crystal; space group; functional; result; expt.
TlLuS2; P63/mmc; hybrid DFT (HSE06); computed smallest direct gap 3.03 eV; -
monoclinic PbInCl7; C2/m; hybrid DFT (HSE06); computed smallest direct gap 2.56 eV; -
half-Heusler titanium cobalt antimonide; -; hybrid DFT (HSE06); computed smallest direct gap 2.42 eV; -
rhombohedral bismuth magnesium titanate; R3; DFT (r2SCAN); computed smallest direct gap 3.23 eV; -
monoclinic TlYO2Br2; P21/m; hybrid DFT (HSE06); computed smallest direct gap 2.56 eV; -
tetragonal BaWS4; I-4; hybrid DFT (HSE06); computed smallest direct gap 2.77 eV; -
orthorhombic Sr2Pb2Ti3O10; Fmm2; hybrid DFT (HSE06); computed smallest direct gap 3.56 eV; -
rhombohedral perovskite barium cerate; -; hybrid DFT (HSE06); computed smallest direct gap 4.13 eV; BaCeO3 (Pnma): optical gap 3.1 eV (powder, onset of absorption edge, air-annealed, optical transmission)
YWN3; Ima2; hybrid DFT (HSE06); computed smallest direct gap 2.09 eV; -
hexagonal CuNbTe2; P63mc; hybrid DFT (HSE06); computed smallest direct gap 1.03 eV; -
monoclinic Nb6Mo3O18(SeO3)4(SeO4)2; C2; HSE06+D3; "computed smallest direct gap 4.08 eV; crystal density 4.31 g cm⁻³; energy above the convex hull of competing phases 50 meV/atom"; -
tetragonal ZnInIO6; P42nm; HSE06+D3; "computed smallest direct gap 2.69 eV; crystal density 6.49 g cm⁻³; energy above the convex hull of competing phases 41 meV/atom"; -
tetragonal uranyl peroxide; I4/mmm; hybrid DFT (HSE06); computed smallest direct gap 1.90 eV; -
orthorhombic silicon nitride imide; Cmc21; r2SCAN+rVV10; computed smallest direct gap 5.86 eV; -
tetragonal GaAlI4; I-4; hybrid DFT (HSE06); computed smallest direct gap 3.75 eV; -